Calculated properties

- α-cristobalite SiO<sub>2</sub>(101) surface with 4.9 single silanol groups per nm², C atom (in C8H19MoN2; bonded to 3 H and C; one of 6 alike) of the adsorbed product of the step O-Mo(NtBu)2(NMe2)* → O-MoH(NtBu)2* + MeN=CH2 (earlier: Mo(NtBu)2(NMe2)2 binds at O-H and loses NMe2 as HNMe2), surface concentration Γ = 0.61 nm⁻²: HSE06 ΔSCF on r2SCAN+rVV10 geometries (remark: not checked against measurements; the product may have lower forms) core-level C 1s binding-energy shift (relative to C bonded to 3 H and C in gaseous Mo(NtBu)2(NMe2)2) 0.11 eV
- pristine p(2×2)-reconstructed Si(100) with buckled dimers, C atom (bonded to 3 C) of intact adsorbed Pt(MeCp)Me3, surface concentration Γ = 0.85 nm⁻²: HSE06 ΔSCF on r2SCAN+rVV10 geometries (remark: not checked against measurements; partly dissociated, with a bond stretched by over 18%; at best metastable, as a reacted form is lower; less sure, as electrons probably drifted into a level that the hole pulls down) core-level C 1s binding-energy shift (relative to C bonded to 3 C and Pt in gaseous Pt(MeCp)Me3) -1.06 eV
- hydroxyl-covered monoclinic HfO<sub>2</sub>(-111) with OH densities of 2.3 nm⁻² (terminal) and 2.3 nm⁻² (bridging), C atom (in C10H24MoN3; bonded to N and 3 C; C-N 1.44 Å, C-C 1.53 to 1.54 Å) of the adsorbed product of the step O-H* + Mo(NtBu)2(NMe2)2 → O-Mo(NtBu)2(NMe2)* + HNMe2, surface concentration Γ = 0.76 nm⁻²: r2SCAN ΔSCF on r2SCAN+rVV10 geometries (remark: not checked against measurements; the product may have lower forms) core-level C 1s binding-energy shift (relative to C bonded to N and 3 C in gaseous Mo(NtBu)2(NMe2)2) 0.35 eV, initial-state part of the C 1s shift (relative to C bonded to N and 3 C in gaseous Mo(NtBu)2(NMe2)2) 1.14 eV, final-state (screening) part of the C 1s shift (relative to C bonded to N and 3 C in gaseous Mo(NtBu)2(NMe2)2) -0.79 eV
- Ru(0001) surface with a 1/4 ML p(2×2) oxygen adlayer in hcp hollow sites, C atom (bonded to 3 H and C; one of 2 alike) of intact adsorbed AlMe2(OiPr), surface concentration Γ = 0.99 nm⁻²: PBEsol ΔSCF on r2SCAN+rVV10 geometries (remark: not checked against measurements) core-level C 1s binding-energy shift (relative to C bonded to 3 H and C in gaseous AlMe2(OiPr), after adding the adsorbate-free surface's work function) -0.91 eV
- bare (110) face of RuAl, C atom (bonded to 3 H and C) of intact adsorbed EtSH, surface concentration Γ = 1.00 nm⁻²: PBEsol ΔSCF on r2SCAN+rVV10 geometries (remark: not checked against measurements; at best metastable, as a reacted form is lower; the hole is probably overscreened in this small cell) core-level C 1s binding-energy shift (relative to C bonded to 3 H and C in gaseous EtSH, after adding the adsorbate-free surface's work function) -0.81 eV
- bare (0001) surface of α-Al<sub>2</sub>O<sub>3</sub>, C atom (bonded to N and 3 C; C-N 1.46 Å, C-C 1.54 to 1.55 Å) of intact adsorbed W(NtBu)2(NMe2)2, surface concentration Γ = 0.73 nm⁻²: HSE06 ΔSCF on r2SCAN+rVV10 geometries (remark: not checked against measurements) core-level C 1s binding-energy shift (relative to C bonded to N and 3 C in gaseous W(NtBu)2(NMe2)2) 1.33 eV
- bare (110)-oriented molybdenum surface, C atom (bonded to H, O and 2 C) of intact adsorbed AlMe2(OiPr), surface concentration Γ = 0.89 nm⁻²: r2SCAN ΔSCF on r2SCAN+rVV10 geometries (remark: not checked against measurements; at best metastable, as a reacted form is lower) core-level C 1s binding-energy shift (relative to C bonded to H, O and 2 C in gaseous AlMe2(OiPr), after adding the adsorbate-free surface's work function) -0.92 eV, initial-state part of the C 1s shift (relative to C bonded to H, O and 2 C in gaseous AlMe2(OiPr), after adding the adsorbate-free surface's work function) 1.65 eV, final-state (screening) part of the C 1s shift (relative to C bonded to H, O and 2 C in gaseous AlMe2(OiPr), after adding the adsorbate-free surface's work function) -2.57 eV
- bare (110)-oriented tungsten surface, C atom (bonded to 3 H and Si; one of 3 alike) of intact adsorbed SiMe3(NMe2), surface concentration Γ = 0.88 nm⁻²: r2SCAN ΔSCF on r2SCAN+rVV10 geometries (remark: not checked against measurements; the hole is probably overscreened in this small cell; a charge-transfer final state, so the main line may lie higher) C 1s core-level shift vs. C bound to 3 H and Si in gas-phase DMATMS after adding the work function of the adsorbate-free surface 0.49 eV, ΔBE_final(C 1s) (screening term, vs C bonded to 3 H and Si in gas-phase Me3SiNMe2, adsorbate-free surface WF added) -1.39 eV
- clean amorphous InGaZnO<sub>4</sub>, C atom (in C4H10Al; bonded to 2 H, C and Al; C-C 1.54 Å, C-Al 1.99 Å) of reacted AlEt3 (split into C4H10Al (on O) and C2H5 (on Ga)), surface concentration Γ = 0.86 nm⁻²: HSE06 ΔSCF on r2SCAN+rVV10 geometries (remark: not checked against measurements; one small patch, and a learned potential made the glass; other products may be lower) XPS chemical shift of C 1s with respect to C bound to 2 H, C and Al in gaseous triethylaluminium -0.39 eV
- beta-silicon nitride, Va<sub>N</sub>–C<sub>N</sub> pair, charge 0, on the N site with 3 Si at 1.73 Å and the N site with 3 Si at 1.73 to 1.74 Å, atom: C with 3 Si at 1.68 to 1.77 Å, part of the defect: HSE06 ΔSCF on r2SCAN geometries (remark: such values missed their lab check) C 1s core-level binding energy shift relative to substitutional C on the Si site in charge state 0 -7.72 eV